First-principles data

1. Ba2IrLuO6 (110) surface (Fm-3m), terminated by 2 O over Ba2LuIrO2: r²SCAN surface energy σ 1.47 J/m2